Crystal, Symmetry, Functional, Result
lithium tantalum oxide Li2TaO3, #71, r²SCAN, spectral width of the hyperbolic regime 2.20 eV; average interband dielectric loss factor ε″ over the 800–2500 nm band 0.15
Ba4 Cu5 O14 Pd1 Y2, #69, r2SCAN+U, mean Ba Bader volume 22.0 Å3; mean Y Bader volume 11.9 Å3; mean Cu Bader volume 10.0 Å3; mean Pd Bader volume 17.5 Å3; mean O Bader volume 12.3 Å3
Nb6MoIn, Pm-3, r²SCAN, nearest-neighbour spacing d(Nb–Nb) 2.53 Å; nearest-neighbour Nb–Mo distance 2.91 Å; nearest-neighbour Nb–In distance 2.96 Å
O3 P1 Rb2, #12, r²SCAN, me* along a 0.63 m_e; electron effective mass me* along the b direction 0.77 m_e; out-of-plane (⊥ ab) electron effective mass m* 1.8 m_e
scandium hafnium niobium nitride Sc3Hf4NbN8, #166, r²SCAN, atomic volume 11.4 Å³ per atom
Ba4Hg3Tl, I4/mmm, r²SCAN, unscreened Drude ħω_p 3.86 eV; lowest plasmon frequency 6.21 eV; −ε1/ε2 at 633 nm 0.77; solar absorptivity of the opaque material 33 %; VLT (10 nm film) 39 %; spectral width of the hyperbolic regime 0.00 eV
niobium molybdenum oxide NbMo2O6, #102, r2SCAN+U, max. atomic-sphere spin moment ms 1.68 μB; average spin splitting within 1 eV below the valence band maximum 0.062 eV; average spin splitting in the lowest 1 eV of unoccupied states 0.082 eV; E(best non-AM order) − E(best AM order) 7.1 meV per magnetic atom
gallium vanadium oxide GaV2O4, #141, r2SCAN+U, V quadrupolar coupling magnitude 5.43 MHz; highest ν_NQR(V) 1.12 MHz; main component Vzz of the EFG tensor at O 6.04 ×10²¹ V/m²; EFG asymmetry (O) 0.10; O quadrupolar coupling magnitude 3.74 MHz; highest ν_NQR(O) 1.12 MHz
manganese palladium antimonide MnPd15Sb4, #123, r²SCAN, net magnetization 0.24 μB/atom
intermetallic Tb2Mg3Ni2, #65, r²SCAN, unscreened plasma frequency 4.25 eV; square root of the mean-square Fermi velocity 4.89 ×10⁵ m/s; bulk resistivity × electron mean free path 14.5 ×10⁻¹⁶ Ω m²; min. plasma freq. 3.69 eV; ħω_p (max) 4.71 eV; ρλ product along the best axis 12.3 ×10⁻¹⁶ Ω m²
bismuth magnesium fluoride BiMgF5, #71, r2SCAN shifted to the HSE06 gap with spin–orbit coupling, static index of refraction (electronic only) 1.60; optical dielectric constant 2.55; refractive index at 589 nm 1.62; Δn(λ → ∞) 0.043; Δn at 589 nm 0.042; Abbe no. 33
intermetallic La5Zn, #123, r²SCAN, unscreened Drude ħω_p 3.11 eV; minimum unscreened ħω_p over polarizations 2.08 eV; lowest plasmon frequency 9.34 eV; −ε1/ε2 at 633 nm 0.38; solar absorptivity of the opaque material 35 %; VLT (10 nm film) 21 %